Formula & Symmetry & System & Functional & Remark & Surface energy [J/m²] \\
\hline
Pb2SnS3 (100) & Pmmn & 12.4 Å film & r2SCAN & - & 0.22 \\
HfPtNiZn & I-4m2 & (100) surface, 4.0 Å film & PET-OMat-S (machine-learned potential) & - & 1.65 \\
TiCu2 & Cmcm & (010) surface, 6.8 Å film & SevenNet-l3i5 (machine-learned potential) & - & 1.42 \\
SrLa2 (10-10) & P-3m1 & 13.1 Å film & r2SCAN & - & 0.64 \\
Cu4Zn5 (110) & I4/mmm & 11.2 Å film & AM05 & - & 1.81 \\
Y6CoCu5 (001) & Immm & 21.6 Å film & HSE06 & doubtful: it includes the strain energy of another functional's geometry & 1.11 \\
Ni3Sn-type Ni3In (10-10) & - & 9.1 Å film & PET-OMat-S (machine-learned potential) & - & 1.28 \\
Cs2PdS2 (010) & Immm & 11.0 Å film & r2SCAN+SOC & - & 0.51 \\
ordered Zr0.5Ti0.5Ge0.5Si1.5 (100) & C2 & 8.7 Å film & WC & doubtful: it includes the strain energy of another functional's geometry & 1.73 \\
YAu3Ga2 (100) & C2/m & 15.2 Å film & HSE06 & doubtful: it includes the strain energy of another functional's geometry & 1.07 \\
MgZr3Co2 (101) & P4/mmm & 8.8 Å film & PBEsol & - & 1.80 \\
orthorhombic LaYO3 (100) & Pnma & 12.1 Å film & HISS & doubtful: it includes the strain energy of another functional's geometry & 1.12 \\
Ra2LaOsO6 (110) & Fm-3m & 12.2 Å film & TM & not the ground state; doubtful: it includes the strain energy of another functional's geometry & 1.29 \\
SrZnCl4 (001) & I4_1/a & 7.1 Å film & r2SCAN & - & 0.24 \\
BaMgAuAg & R3m & (11-20) surface, 7.1 Å film & r2SCAN & - & 0.67 \\
Ti2TaGe (110) & P4/mmm & 7.0 Å film & HSE06 & doubtful: it includes the strain energy of another functional's geometry & 2.02 \\
AgAs2 & P21/c & (001) surface, 11.6 Å film & PBEsol & - & 0.85 \\
Rb2NaP (10-10) & P6_3/mmc & 18.2 Å film & vdW-DF2 & doubtful: it includes the strain energy of another functional's geometry & 0.37 \\
NbFeIrAl (110) & F-43m & 4.3 Å film & HSE06 & doubtful: it includes the strain energy of another functional's geometry & 1.89 \\
GdCr2Si2 (100) & I4/mmm & 7.6 Å film & r2SCAN & doubtful & 1.78 \\
Y4ScCu5 & P4/mmm & (110) surface, 4.8 Å film & PBEsol & - & 1.20 \\
MgYAl (10-10) & P6_3/mmc & 17.4 Å film & SOGGA & - & 1.61 \\
Li2CaI4 (110) & C2/m & 13.0 Å film & PBEsol & - & 0.19 \\
Ca8Rh (111) & Fm-3m & 6.4 Å film & HSE06 & doubtful: it includes the strain energy of another functional's geometry & 0.38 \\
Cu3Al (10-10) & P6_3/mmc & 8.9 Å film & optB86b-vdW & doubtful: it includes the strain energy of another functional's geometry & 1.56 \\
Ru2Ni & Cmcm & (001) surface, 4.2 Å film & r2SCAN & - & 2.50 \\
NiCuAl & Cmcm & (001) surface, 3.8 Å film & LDA & doubtful: it includes the strain energy of another functional's geometry & 2.26 \\
Gd2S3-type Sc2O3 (100) & - & 11.2 Å film & r2SCAN+rVV10 & - & 1.03 \\
Ti6C2N (100) & P4_2/mnm & 9.9 Å film & SevenNet-0 (machine-learned potential) & - & 2.42 \\
K4AgCl5 & I4 & (110) surface, 13.5 Å film & PBEsol+D3(BJ) & doubtful: it includes the strain energy of another functional's geometry & 0.45 \\
ScPd5Ag2 (100) & I4/mmm & 9.9 Å film & r2SCAN & - & 1.53 \\
MgYRh4Sb2 & R-3m & (11-20) surface, 11.1 Å film & HSE06 & doubtful: it includes the strain energy of another functional's geometry & 1.20 \\